DFT results

With ωB97M-V/SMD//B3LYP-D4, we obtain for peracetic acid (PAA) oxidation of the Si–Si bond of the Si model cluster SiHF2–SiH3 in aqueous solution (3 additional explicit water molecules, 1 M etchant, stepwise oxidation) (remark: this method missed its lab check) a gas-phase electronic energy component of the Gibbs free energy of activation at 25 °C of 73.5 kJ mol⁻¹, a ΔΔG‡_solv (continuum model, 25 °C) of -69.2 kJ mol⁻¹, a zero-point correction to the Gibbs free energy barrier at 25 °C of 2.1 kJ mol⁻¹, a thermal enthalpy component of the free energy barrier at 25 °C of 1.0 kJ mol⁻¹ and a −TΔS‡ at 25 °C of 49.7 kJ mol⁻¹.
With DFT (r2SCAN), we obtain for the vacancy-vacancy pair (VC–VC) in 3C-SiC in F-43m (most stable configuration of each charge state) (remark: not checked against measurements) a relaxation volume in charge state 0 of -1.8 Å³, a min. slope of formation energy vs. (001) biaxial tensile strain across orientational variants of the defect, charge 0 of -41 meV/%, a largest (most positive or least negative) strain derivative of the formation energy among defect orientations, (001) biaxial tension, q = 0 of 71 meV/%, a rate of change of the formation energy with uniaxial-stress tensile strain along [110], q = 0, lowest value over orientations of -91 meV/% and a strain sensitivity of the defect formation energy under [110] uniaxial tensile stress, signed maximum over orientations (q = 0) of 167 meV/%.
With hybrid DFT (HSE06), we obtain for gold at the zinc position (AuZn) in inverse spinel SnZn2O4 in P4_122 (4c Wyckoff site, 4 O neighbors, mean distance 1.99 Å) (remark: a further charge may be stable) a lowest stable charge state of -1 e.
With B2GP-PLYP-D3(BJ)//ωB97X-D3(BJ), we obtain for the gas-phase ion-pair formation e⁻ + Ru(CO)4(CNMe) → Ru(CO)4⁺ + CNMe⁻ (as loosely held pieces) + e⁻ (CNMe: methyl isocyanide) (remark: not checked against measurements) a thermochemical onset at 0 K of 9.72 eV.
With harmonic transition-state theory on r2SCAN+rVV10//rev-vdW-DF2, we obtain for the reaction Al(CH3)BrCl* → AlBrCl* + CH3* on Al-terminated Al3Ti(110) (remark: the same calculation in rev-vdW-DF2 missed its lab check on barriers) a log10 of the forward rate coefficient in s⁻¹ at 200 °C of 8.7, a log10 of the forward rate coefficient in s⁻¹ at 300 °C of 9.3, a log10 of the forward rate coefficient in s⁻¹ at 400 °C of 9.7, a 300 °C reverse rate constant per site at unit coverages, log10(k/s⁻¹) of 12.2 and a log10 of the reactive sticking probability at 300 °C of 0.0.
Calculations on a C atom (bonded to 3 H and O; one of 4 alike) of intact adsorbed Hf(OMe)4 on clean TiN(100) slab (surface coverage 0.86 nm⁻²) with r2SCAN on r2SCAN+rVV10 geometries yield a Q_Bader of C (ground state) of 0.50 e, a Bader atomic charge q(C) in the core-hole final state, hole charge counted of -0.63 e and a number of electrons gained by the adsorbate on core-hole formation from Bader analysis, which overestimates the charge transfer of 0.70.
With B2GP-PLYP-D3(BJ)//ωB97X-D3(BJ), we obtain for dissociative electron ionisation of isolated Ni(NH2)2 (products: Ni(NH2), NH2⁺, 2 e⁻) (remark: not checked against measurements; spin-contaminated; an electronic state is unsure) a thermochemical onset at 0 K of 14.88 eV.
With ωB97M(2)//PBE0-D3(BJ), we obtain for the gas-phase reaction Ta(OMe)5 → TaH(OMe)4 + HCHO (remark: not checked against measurements; the saddle lies below the separated products) a single-step enthalpy barrier at 298 K of 199.8 kJ mol⁻¹.
Calculations on β-Ga2O3 (C2/m) with W on 8.33% of the Ga sites (3.2×10²¹ cm⁻³) (periodic array of neutral dopants, site beside 6 O, at the undoped r2SCAN lattice, site symmetry m) with DFT (r2SCAN) (remark: not checked against measurements) yield an average linear lattice expansion if the cell were free to relax of 0.860 %, a lattice strain along a if the cell were freed of 0.823 %, a lattice strain along b if the cell were freed of 1.240 %, a lattice strain normal to a and b if the cell were freed of 0.516 %, a dopant lattice expansion coefficient β = (Δa/a)/N of 2.71 Å³ and a calculated strain-induced band-gap shift (dopant lattice strain only) of -0.199 eV.
With PBE0-D3(BJ)//ωB97X-D3(BJ), we obtain for the gas-phase dissociative ionization e⁻ + GeH3(OiPr) → GeH3⁺ + OiPr + 2 e⁻ (remark: not checked against measurements) a thermochemical onset at 0 K of 11.57 eV.
With RPBE//r2SCAN+rVV10, we obtain for the etch step (*Ge)2SiF2 + HF(g) → (*Ge)SiF3 + *GeH (HF breaking the Si-Ge back bond; once the site has reacted with 1 F2; Ge in place of three of the site's Si neighbours) on silicon (100)-(2×1) with a single fluorine on each dimer atom (1.18 nm² surface cell) (remark: not checked against measurements) a pre-reaction adsorption energy, negative for a bound state of 0.08 eV and a reaction energy ΔE_r from the isolated reactants to the product of -0.57 eV.
Calculations on the gas-phase reaction SiCl(CH3)3 + Si(NH2)4 → Si(CH3)3(NHSi(NH2)3) + HCl (second reactant: a molecular model of an amino group; surface modeled: silicon nitride) with transition-state theory with Eckart tunneling on PW6B95-D3(BJ)//ωB97X-D3(BJ) (remark: not checked against measurements) yield a log10 k at 100 °C (high-pressure limit, k in cm³ molecule⁻¹ s⁻¹) of -25.7, a log10 k at 200 °C (high-pressure limit, k in cm³ molecule⁻¹ s⁻¹) of -23.5, a log10 k at 300 °C (high-pressure limit, k in cm³ molecule⁻¹ s⁻¹) of -22.1 and a log10 k at 400 °C (high-pressure limit, k in cm³ molecule⁻¹ s⁻¹) of -21.1.
With optB88-vdW//rev-vdW-DF2, we obtain for BCl3 adsorbed on the Mo(111) surface (remark: the same calculation in rev-vdW-DF2 missed its lab check on binding energies) a Gibbs adsorption energy within the harmonic approximation at 200 °C and 10 Pa of -1.42 eV, a Gibbs adsorption energy within the harmonic approximation at 300 °C and 10 Pa of -1.18 eV and a Gibbs adsorption energy within the harmonic approximation at 400 °C and 10 Pa of -0.94 eV.
With DFT (r2SCAN), we obtain for the C-doped Σ27(115)[1-10] STGB in fcc Cu (areal solute density 1/1.00 nm⁻²) (remark: this method missed its lab check) an E_seg,min (from a bulk Cu interstitial site, negative if bound) of -0.55 eV.
Calculations on cubic Li2AgAl intermetallic in F-43m (geometry optimized at the r²SCAN level) with HSE06 + Boltzmann transport with a constant mean free path (remark: not checked against measurements) yield a transverse ordinary magnetoresistance Δρ/ρ_0 (three-axis mean, B × mean free path = 100 T·nm) of 0.48 %, a transverse ordinary magnetoresistance Δρ/ρ_0 (three-axis mean, B × mean free path = 1000 T·nm) of 17 %, a longitudinal orbital MR (three-axis average, field × mean free path = 100 T nm) of 0.24 % and a longitudinal orbital MR (three-axis average, field × mean free path = 1000 T nm) of 8.6 %.
With B2GP-PLYP-D3(BJ)//ωB97X-D3(BJ), we obtain for gaseous GeH3(tBu) (name: (tert-butyl)germane) (remark: not checked against measurements) a VIE of 9.71 eV and an adiabatic ionization energy of 8.69 eV.
With hybrid DFT (HSE06), we obtain for hexagonal lead niobium sulfide (PbNb3S6) in P6_3/mcm (geometry optimized at the r²SCAN level) an average Fermi velocity of 4.40 ×10⁵ m/s.
Calculations on hexagonal ZnO (P63mc) with H substituting for 6.25% of the O atoms (2.6×10²¹ cm⁻³) (neutral dopants in a periodic supercell, lattice constants fixed at the undoped r2SCAN values, 3m site symmetry, without SOC) with HSE06 on r2SCAN geometries (remark: this method missed its lab check; another form is close in energy, and other methods may prefer it) yield a rigid-band blue shift of the absorption edge of the undoped host at the same electron density of 1.999 eV, an optical mass for the same number of electrons added to the frozen bands of the undoped host of 0.550 mₑ and a ħω_p (unscreened, undoped host in the RBA, equal electron density) of 2.57 eV.
Calculations on a surface Hf atom (bonded to 6 O, and to Cl of the adsorbate; 1.4 Å below the adsorbate-free surface's top heavy atom; one of 4 alike) beside intact adsorbed HfCl4 on bare monoclinic HfO2(-111) (coverage 0.76 per nm²) with HSE06 ΔSCF on r2SCAN+rVV10 geometries (remark: its lab check passed, but had no case like this; partly dissociated, with a bond stretched by over 18%; its calibration, in a metal, may not carry over; less sure for a transition metal in a compound) yield a BE(Hf 4f7/2) relative to E_vac of the surface prior to adsorption (single-line experimental calibration) of 21.59 eV.
With HISS, we obtain for an interstitial N2 molecule in amorphous In-Ga-Zn oxide (In:Ga:Zn = 4:1:1) (at a site beside a void where it rests at charge 0 as an N2 molecule, with N bonded to no metal, and N bonded to no metal, Fermi level at the conduction band minimum, against N2 gas) (remark: a learned potential made the glass; not checked against measurements; without dispersion; one site in one model) a formation energy in charge state 0 of 1.38 eV.
With HSE06 on r2SCAN geometries, we obtain for an In atom (neighbours O at 2.06, 2.07, 2.12, 2.12 and 2.40 Å; nearest metal Ga at 3.17 Å; 3.98 Å from the defect) at an O vacancy holding one H (charge 0; as H on metal; the missing O was bonded to 3 In and 1 Ga; nearest metals Ga at 1.6 Å, In at 2.3 Å, In at 2.5 Å, In at 3.6 Å and Ga at 3.8 Å) in a-In–Ga–Zn–O with cation ratio In:Ga:Zn = 3:1:1 (remark: not checked against measurements; a learned potential made the glass; it may ionize in a larger cell; this method's Ga and In couplings were 30 to 70% too small in two measured radicals; the isotropic part lacks core polarization; this form is never the stable one in HSE06) an a_iso(¹¹⁵In) of 141 MHz, a ¹¹⁵In A-tensor principal value (smallest by absolute value) of 137 MHz, a middle eigenvalue of the In-115 hyperfine matrix (ordered by magnitude) of 137 MHz and an A_max(¹¹⁵In) (hyperfine principal value of largest magnitude) of 148 MHz.
Calculations on the reaction Al-O + NH3 → Al-NH2 + H-O of one molecule with one Al-O bond in HfAl2O5 in the amorphous state (single typical site: bond length 1.82 Å, Al under attack with 5 O neighbors, departing O with 3 Al neighbors and angles to the bond of 98° and 132°) with PBE0-D3(BJ) on r2SCAN+rVV10 geometries (remark: a learned potential made the glass; the attacked bond doesn't fully break) yield a calculated supercell bandgap at the Γ point in the transition state of 6.39 eV and a calculated cell bandgap at the Γ point after the reaction of 5.76 eV.
With PBEsol on HSE06 geometries, we obtain for the vacancy-vacancy pair (VAl–VO) in theta-Al2O3 (charge 0, spin 1/2, on the Al site with 4 O at a mean 1.77 Å and the O site with 3 Al at a mean 1.83 Å, about Cs symmetry, nucleus: Al with 4 O at 1.73 to 1.80 Å, 3.21 Å from the atom with the most spin) (remark: the sign means little, as η is near 1) a ²⁷Al nuclear quadrupole coupling constant (NQCC) of -5.03 MHz.
With CCSD(T)//ωB97X-D3(BJ), we obtain for the gas-phase dissociation ZrCpH → ZrCp + H (remark: not checked against measurements; a ground state's spin is unsure) a bond dissociation energy (BDE) at 0 K of 3.27 eV.
With ωB97M-V//ωB97X-D3(BJ), we obtain for the Br⁻ + RuClBr2⁺ ion-pair channel of gas-phase RuClBr3 under electron impact (remark: not checked against measurements; a ground state's spin is unsure) a thermochemical onset at 0 K of 8.04 eV.
Calculations on Mg/Zr co-substituted wurtzite-type AlN with cation fractions x_Mg = 25% and x_Zr = 25% and the dopants segregated into completely filled [0001] columns (no external stress, supercell composition Al24Mg12Zr12N48) with r2SCAN+rVV10 yield an effective coordination number (ECN) of N of 3.8 and an average bond length of N of 1.976 Å.
Calculations on Ru on Rh's site in Rh in Fm-3m with RPBE on r2SCAN geometries (remark: not checked against measurements) yield an E_sol(Ru) vs. bulk Ru of 0.06 eV.
Calculations on the reaction O-H* + RuO4 → O-RuO3(OH)* at a full inhibitor layer of methanesulfonic acid (bound by MeSO3H + OH* → CH3SO3* + H2O; 3.4 per nm²), less one molecule per cell, on amorphous SiO2 with 4.1 OH per nm² (1.45 nm² cell, gas at 10 Pa) with transition-state theory on rev-vdW-DF2//r2SCAN+rVV10 (remark: not checked against measurements; one patch of a glass that a learned potential made; the product can fall back, so it assumes a further step that takes 1 s; the slab has a lower form; with estimated vibrations) yield a log10 of net reaction events per site per second at 150 °C, disregarding competing reactions of -22.0, a log10 of net reaction events per site per second at 250 °C, disregarding competing reactions of -20.1 and a log10 of net reaction events per site per second at 350 °C, disregarding competing reactions of -18.8.
With CCSD(T)//ωB97X-D3(BJ), we obtain for gaseous ZnEt2 (name: diethylzinc (DEZ)) a VIE of 8.71 eV.
With HSE06-D3(BJ)//r2SCAN+rVV10, we obtain for the reaction Al(NH3)* + 3 F* → AlF3(NH3)(g) at the added Al atom (originally bonded to 5 F) on (01-12) face of α-AlF3 after addition of one AlF3 formula unit (1.92 nm² surface cell) (remark: not checked against measurements; a state may be metastable) a desorption energy of the volatile etch product of 2.47 eV.
With DFT (r2SCAN), we obtain for an O atom (bonded to 3 In and 1 Zn at 1.99 to 2.25 Å) in a-In–Ga–Zn–O with cation ratio In:Ga:Zn = 3:1:2 (pristine, quenched model 5) (remark: such values missed their lab check; a learned potential made the glass) a ¹⁷O quadrupole coupling constant (C_Q) of 1.96 MHz and an electric-field-gradient (EFG) asymmetry η of 0.19.
Calculations on O interstitial in low-density amorphous InGaZnO4 (5.53 g/cm³) (at a site where it rests at charge 0 as a peroxide ion, with O bonded to Zn at 1.98 Å, In at 2.17 Å, and O bonded to Ga at 1.99 Å, Zn at 2.05 Å, In at 2.57 Å) with HSE06 (relaxed in HSE06) (remark: a learned potential made the glass; not checked against measurements, and a related check on crystals missed; one site in one model) yield a transition level ε(0/1-) measured down from the CBM of 0.58 eV, a transition level ε(1-/2-) measured down from the CBM of 1.26 eV, a transition level ε(0/2-) measured from the VBM of 1.79 eV, a transition level ε(0/1-) measured from the VBM of 2.13 eV and a transition level ε(1-/2-) measured from the VBM of 1.44 eV.